Simulation summary

1. SSeTa, two-dimensional (2D) nanosheet: LDA N(E) within ~0.2 eV of EF 0.812 states/eV per atom
2. trigonal CoNb₃Ni₂Si₃ [P3m1]: WC theoretical VBM–CBM gap 0.00 eV
3. orthorhombic Al₆IrNiTi₄ [Imm2]: PBEsol volume per atom 14.7 Å^3/atom
4. trigonal BeSeTeZn [P3m1]: HSE06 (remark: doubtful: it includes the strain energy of another functional's geometry) ΔHf -0.64 eV/atom
5. cubic BaCoO₆SrV [F-43m]: AM05+SOC (remark: doubtful: the gap is so narrow that the bands may be crossed or inverted) theoretical VBM–CBM gap 0.05 eV
6. monoclinic Cu₄Hf₂SSe₅ [Pm]: PET-OMat-S (machine-learned potential) ΔHf -0.74 eV/atom
7. tetragonal Pb₄S₃Se₂Sn [I4/mmm], -1% axial strain in the [110] direction: r2SCAN volume per atom 27.2 Å^3/atom
8. trigonal LaMoO₆Sb [P312]: PBEsol crystal density 5.832 g/cc, mean nearest-neighbour (NN) spacing 2.026 Å, lattice constant a 5.459 Å, lattice parameter c 4.993 Å, average distance from the Mo site to its 6 nearest neighbors 1.948 Å
9. monoclinic O₄ScY [Cm], under biaxial strain of -0.5% in the (001) plane: AM05 theoretical VBM–CBM gap 3.50 eV
10. monoclinic GeSiTi [P2/c], under biaxial strain of -3% in the (010) plane: r2SCAN theoretical VBM–CBM gap 0.00 eV
11. tetragonal AuIn₂Ti₃ [P4/mmm], under biaxial strain of -1.5% in the (001) plane: WC theoretical VBM–CBM gap 0.00 eV
12. triclinic Cl₇InSe [P1]: evGW0@PBEsol theoretical minimum direct energy gap 5.538 eV
13. tetragonal Co₅Cu₄ [I4/mmm]: r2SCAN N(E) within ~0.2 eV of EF 0.615 states/eV per atom, spin polarization P close to the Fermi level -58.18 %, largest atomic spin magnetic moment 1.922 μ_B
14. orthorhombic Au₃Mn₂Pt₃ [Pmmm]: PBEsol N(E) within ~0.2 eV of EF 0.243 states/eV per atom, spin polarization P close to the Fermi level 64.38 %, Voigt–Reuss–Hill shear modulus 69.68 GPa, polycrystalline Young's modulus (Hill) 187.4 GPa, largest atomic spin magnetic moment 4.048 μ_B, Poisson's ratio νH in the Hill approximation 0.345
15. orthorhombic BeSe₂Te₂Zn₃ [Pmm2]: SevenNet-l3i5 (machine-learned potential) Voigt–Reuss–Hill shear modulus 21.49 GPa, polycrystalline Young's modulus (Hill) 56.37 GPa, Poisson's ratio νH in the Hill approximation 0.311, isotropic aggregate VP 3.899 km s⁻¹, speed of sound (shear waves, polycrystal) 2.042 km s⁻¹, θD from the mean sound velocity 232.9 K
16. monoclinic As₃Cd₂Ge₂P [C2]: SevenNet-l3i5 (machine-learned potential) B0 55 GPa